At the PET-MAD-S 1.6 (machine-learned potential) level, Zn8SeTe7 (P-42m) (remark: doubtful) shows a lattice thermal conductivity (κxx + κyy + κzz)/3 at 300 K of 17.93 W/m-K, a lattice contribution to the thermal conductivity normal to the c axis at 300 K of 17.50 W/m-K, a c-axis lattice thermal conductivity at 300 K of 18.79 W/m-K and a lattice thermal conductivity (κxx + κyy + κzz)/3 at 300 K with one isotope per element of 18.60 W/m-K.
According to DFT (PBEsol), sodium bismuth disulfide (NaBiS2) (R3m) has a lowest optical phonon frequency at Γ (imaginary shown as negative) of 84.93 cm⁻¹, a relative permittivity εr (electronic contribution, averaged over directions) of 8.532, a lattice thermal conductivity (κxx + κyy + κzz)/3 at 300 K of 1.997 W/m-K, a lattice contribution to the thermal conductivity normal to the c axis at 300 K of 2.466 W/m-K, a c-axis lattice thermal conductivity at 300 K of 1.059 W/m-K and a lattice thermal conductivity (κxx + κyy + κzz)/3 at 300 K with one isotope per element of 1.998 W/m-K.
At the HSE06 hybrid DFT level, CsSrH2F (P4/mmm) (at 1 GPa) (remark: without LO-TO splitting) shows an ω_max(Γ) of 1094 cm⁻¹.
When Ga2S3 (α, monoclinic, Cc) is measured, the optical gap is 3.44 eV. At the HSE06 hybrid DFT level, digallium trisulfide (Ga2S3) (Imm2) shows a calculated direct band gap of 2.768 eV.
At the AM05 level, SnGePb6 (P3m1) shows a N(E) within ~0.2 eV of EF of 0.296 states/eV per atom.
According to DFT-LDA, V3Nb3Ir2 intermetallic (R32) has a N(E) within ~0.2 eV of EF of 0.759 states/eV per atom.
According to SG4, Sc2AuIn intermetallic (P4/mmm) has a lowest optical phonon frequency at Γ (imaginary shown as negative) of 76.62 cm⁻¹.
At the r2SCAN meta-GGA level, Cu2SnS2Se (Cmc21) shows an average volume per atom of 21.0 Å³/atom.
At the r2SCAN meta-GGA level, the silver mercury aluminum telluride AgHg2AlTe4 (I-42m) shows a harmonic mean of the directional hole effective masses of 0.240 m_e.
At the HSE12 level, Ge3Si (R3m) (+1% biaxial strain in the (0001) plane) shows an average volume per atom of 22.3 Å³/atom.
According to DFT (PBEsol), Ta2W2Cu intermetallic (C2/m) has an average volume per atom of 15.8 Å³/atom.
At the DFT (PBEsol) level, the gold copper aluminum selenide AuCuAl2Se4 (I-4) shows an average volume per atom of 22.5 Å³/atom.
At the HSE06+BSE level, aluminium monosulfide (AlS) (R-3m) shows an Eb (lowest direct exciton) of 0.444 eV, an energy of the lowest optically active exciton of 2.847 eV and a 589 nm refractive index with excitonic contributions included of 2.672.
According to rev-vdW-DF2, In4P3Sb (I-42m) (remark: doubtful: the gap is so narrow that the bands may be crossed or inverted) has a calculated direct band gap of 0.070 eV.
At the r2SCAN meta-GGA level, InGa2AlP4 (Pmm2) shows an average volume per atom of 21.6 Å³/atom.
According to r2SCAN meta-GGA, CsRbScInO4 (P2/m) (remark: without LO-TO splitting) has an ω_max(Γ) of 500 cm⁻¹.